Formula  Space group  System  Functional  Remark  Result
BeZn3S3Se  No. 156  -  PET-OMAD-S (machine-learned potential)  -  K0 76 GPa
Cu3Ir4  No. 139  -  DFT (PBEsol)  -  average DOS within approximately ±0.2 eV of the Fermi level 0.826 states/eV per atom
KFeF6  No. 148  -  PET-OMat-S (machine-learned potential)  -  K0 18 GPa
Tl3MnCl5  No. 140  -  PET-OMat-S (machine-learned potential)  -  formation energy from the elements -1.2 eV atom⁻¹
Ba2Bi2O5  No. 14  -  DFT (PBEsol)  -  volume per atom 18 Å3/atom
BaCo6As2  P4/mmm  +2.4% biaxial strain in the (001) plane  DFT-LDA  -  magnetic moment per atom 0.7 μB per atom
Ir2AgCu3Al2  No. 160  +2% biaxial (0001) strain at constant perpendicular cell length  r2SCAN meta-GGA  -  average DOS within approximately ±0.2 eV of the Fermi level 0.408 states/eV per atom; strain-induced change in total energy 13.69 meV/atom; average in-plane stress (tensile positive) 8.079 GPa
CaLuCuS3  No. 63  -  DFT (PBEsol)  -  electron effective mass 0.73 m_e
Lu6P2SbAs3  No. 8  -  PET-OMat-S (machine-learned potential)  -  volume per atom 23 Å3/atom
C5H4Cl2OS2  No. 15  constrained to the C5H4Br2OS2 lattice  r2SCAN+D3(BJ)  -  K0 8 GPa
InSbF6  No. 148  -  r2SCAN meta-GGA  -  formation energy from the elements -2.4 eV atom⁻¹
Pd6TeSe7  No. 8  -  r2SCAN+rVV10  -  formation energy from the elements -0.3 eV atom⁻¹
CuHf  No. 221  -  PET-OMat-S (machine-learned potential)  -  volume per atom 17 Å3/atom
CdZn4S2Se3  No. 119  -  DFT (PBEsol)  -  single-crystal elastic constant C13 56.53 GPa; single-crystal elastic constant C33 90.64 GPa; single-crystal elastic constant C44 36.02 GPa; ν (Hill average) 0.325; polycrystalline P-wave velocity 4.508 km/s; polycrystalline shear wave velocity 2.295 km/s
Li8ZrSnO8  No. 38  -  LDA+U  -  calculated lowest direct band-gap energy E_dir 3.240 eV
V4AlB5  No. 38  pressure: 4.5 GPa  DFT (PBEsol)  -  average DOS within approximately ±0.2 eV of the Fermi level 0.459 states/eV per atom
K3RhO4  No. 139  -  PBEsol+DMFT  -  largest long-lived d-shell local moment in the paramagnetic state 0.485 μ_B; largest equal-time local magnetic moment of any d shell 1.446 μ_B
GaAl2P3  P3m1  +1.6% uniaxial strain along [0001]  MACE-MPA-0 (machine-learned potential)  -  volume per atom 21 Å3/atom
PtNi7  No. 187  (0001) biaxial strain, ε = -1.2%  PBEsol+DMFT  -  largest long-lived d-shell local moment in the paramagnetic state 0.446 μ_B; largest equal-time local magnetic moment of any d shell 1.050 μ_B; quasi-particle mass in units of the bare band mass 2.270
GaAl3SbAs3  No. 156  (0001) biaxial strain, ε = -1.2%  GFN1-xTB (tight binding)  -  strain-induced change in total energy 2.735 meV/atom; average in-plane stress (tensile positive) -1.618 GPa
SrLiP  No. 194  -  PBEsol+SOC  -  calculated lowest direct band-gap energy E_dir 1.351 eV
Ca3SrTa2O9  No. 164  -  r2SCAN meta-GGA  -  calculated lowest direct band-gap energy E_dir 3.640 eV
Ca3Ta2O3S4  No. 173  -  optB86b-vdW  -  average DOS within approximately ±0.4 eV of the Fermi level 0.273 states/eV per atom
VSe  Cmcm  -  HSE06 hybrid DFT  -  calculated band gap Eg 2.2 eV
PdCo3GeSi3  R3  at 20 GPa  DFT (PBEsol)  -  average DOS within approximately ±0.2 eV of the Fermi level 0.411 states/eV per atom
MnB4 (manganese tetraboride)  No. 71  -  DFT-LDA  -  magnetic moment per atom 0.1 μB per atom
CuInGa4Se8  No. 111  -  PET-OMAD-S (machine-learned potential)  -  lowest optical-branch frequency at the BZ center (negative for an imaginary mode) 50.64 cm^-1
PbZnTe2  No. 123  -  PET-OMat-S (machine-learned potential)  -  volume per atom 28 Å3/atom
Cd2GeTe4  No. 121  -  r2SCAN meta-GGA  -  lattice constant a 6.556 Å; length of lattice vector c 11.57 Å; density 5.393 g/cm^3; average nearest-neighbor distance 2.672 Å
Sn2O3H2  No. 148  -  r2SCAN+D3(BJ)  doubtful: two programs disagree under rev-vdW-DF2  calculated lowest direct band-gap energy E_dir 1.744 eV
Al3Ga2N5  I-4m2  -  r2SCAN meta-GGA  -  single-crystal elastic constant C13 160.3 GPa; single-crystal elastic constant C33 294.2 GPa; single-crystal elastic constant C44 177.5 GPa; ν (Hill average) 0.252; HV (empirical estimate) 18.54 GPa; polycrystalline P-wave velocity 9.108 km/s
CaV2O6 (calcium metavanadate)  No. 12  (001) biaxial strain, ε = -1.2%  DD-r2SCANH  -  calculated band gap Eg 5.4 eV